Simulation summary

MACE-MPA-0 (machine-learned potential) predicts that C on the N site (C_{N}) in scandium hafnium nitride (ScHfN2) in P6_3/mmc (substituted fraction x = 1/16) has a substitution energy of 2.17 eV. r²SCAN predicts that Al5NAs3Sb in Cm has a formation energy of -0.54 eV per atom. r²SCAN predicts that Ga on the Al site (Ga_{Al}) (site 3 of 5) in intermetallic Mo2PtAl9 in R3 (substituted fraction x = 1/36) has a density of states within about 0.4 eV of the Fermi level of 0.377 states/eV per atom. SevenNet-0 (machine-learned potential) gives a neutral In vacancy (V_{In}) (site 2 of 2) in potassium yttrium indium chloride (KYIn2Cl6) in R3 (pure-element reservoirs, 30-atom supercell) a formation energy of 0.42 eV. GGA-PBEsol gives the (010) surface of sodium lithium zinc selenide (NaLiZnSe2) in C2/m (4.0 Å thick film) an electron affinity of 2.69 eV. r²SCAN predicts that neutral Cu at an interstitial site (Cu_{i}) in Cd2STe in Pmn2_1 (32-atom supercell) has a largest shift of a host atom of 0.132 Å. r²SCAN predicts that the (11-20) surface of gallium aluminum phosphide (Ga4AlP5) in R3m (3.8 Å thick film) has a mean distance to the nearest neighbour of 2.278 Å, a distance between the film's outermost nuclei of 2.310 Å and a shortest distance between two atoms of 2.275 Å. GGA-PBEsol predicts that rubidium lithium tin fluoride (RbLiSnF6) in P312 has an elastic constant C33 of 36.50 GPa, an elastic constant C44 of 12.68 GPa, a Poisson's ratio (Hill average) of 0.300, a longitudinal speed of sound in a polycrystal of 3.401 km/s, a transverse speed of sound in a polycrystal of 1.819 km/s and an elastic Debye temperature of 235.5 K.